First-principles data

Q: What does HSE12 give for orthorhombic Pt2GeSn (Pmma)?
A: The calculated band gap E_g is 0.0 eV.

Task: estimate the HSE06 result for orthorhombic HfNi2Ru4Zn (Amm2) ((001)-plane biaxial strain: -1.5%).
Answer: V/N 13 Å3/atom

Task: estimate the GLLB-SC result for monoclinic indium tantalate.
Answer: calculated band gap E_g 6.3 eV

Task: estimate the r2SCAN result for hexagonal YAgAl (P63/mmc).
Answer: calculated band gap E_g 0.0 eV